Computed values

With DFT-HSE06, we obtain for a (010)-oriented Ag$_{5}$Al surface in Cmmm (12.1 Å thin film) (remark: doubtful) a DOS near E$_{F}$ (about ±0.2 eV) of 0.247 states/eV per atom. Calculations on Sc$_{6}$IrAs$_{2}$ in P$\bar{6}$2m with r²SCAN+D3(BJ)-ATM+SOC yield a DOS near E$_{F}$ (about ±0.2 eV) of 1.157 states/eV per atom. With r²SCAN+rVV10+SOC, we obtain for the (110) surface of Zr2Ti2N3 in C2/m (9.0 Å film) a DOS near E$_{F}$ (about ±0.2 eV) of 0.516 states/eV per atom. With DFT-r2SCAN, we obtain for a (0001)-oriented Sc$_{3}$Zr surface in P6$_{3}$/mmc (10.1 Å thin film) a DOS near E$_{F}$ (about ±0.2 eV) of 1.958 states/eV per atom. Calculations on the (110) surface of PtPdCu2 in Fm-3m (4.2 Å film) with DFT-PBEsol yield a DOS near E$_{F}$ (about ±0.2 eV) of 1.356 states/eV per atom. With BEEF-vdW, we obtain for a (110)-oriented FeNi$_{3}$P$_{2}$ surface in C2/c (13.5 Å thin film) a DOS near E$_{F}$ (about ±0.2 eV) of 0.473 states/eV per atom. With MS-PBEl, we obtain for a (311) surface slab of YbAl$_{3}$ (t ≈ 8 Å, outermost Al atoms replaced with Ga) a DOS near E$_{F}$ (about ±0.2 eV) of 0.454 states/eV per atom. Calculations on a (110)-oriented WIr surface in P4/mmm (9.7 Å thin film) with DFT-r2SCAN yield a DOS near E$_{F}$ (about ±0.2 eV) of 0.764 states/eV per atom. Calculations on Y$_{3}$Te$_{2}$Se in I4/mmm with HISS yield a DOS near E$_{F}$ (about ±0.2 eV) of 0.416 states/eV per atom. Calculations on a (110)-oriented Zr$_{2}$AuAg surface in P4mm (7.4 Å thin film) with optB88-vdW yield a DOS near E$_{F}$ (about ±0.2 eV) of 0.954 states/eV per atom. With DFT-HSE06, we obtain for a (010)-oriented TiAl surface in Pmma (5.8 Å thin film) a DOS near E$_{F}$ (about ±0.2 eV) of 0.932 states/eV per atom. Calculations on LaPdGe$_{2}$ in Cmcm with r²SCAN+D3(BJ) yield a DOS near E$_{F}$ (about ±0.2 eV) of 0.359 states/eV per atom. Calculations on the (110) surface of VPdAu in I4mm (13.6 Å film) with DFT-HSE06 yield a DOS near E$_{F}$ (about ±0.2 eV) of 0.327 states/eV per atom, a spin polarisation of the electronic states near the Fermi level of -3.65 % and a largest atomic spin magnetic moment of 2.639 Bohr magnetons. Calculations on a (110) film of Pd2InAl (about 9 Å thick) with DFT-PBEsol yield a DOS near E$_{F}$ (about ±0.2 eV) of 0.354 states/eV per atom. Calculations on a (110)-oriented Mn$_{2}$Ga$_{3}$ surface in P4/m (8.5 Å thin film) with DFT-HSE06 (remark: doubtful) yield a DOS near E$_{F}$ (about ±0.2 eV) of 0.336 states/eV per atom and a spin polarisation of the electronic states near the Fermi level of -6.63 %. Calculations on a (001) surface slab of VPd (thickness ≈ 12 Å) with DFT-HSE06 yield a DOS near E$_{F}$ (about ±0.2 eV) of 0.997 states/eV per atom.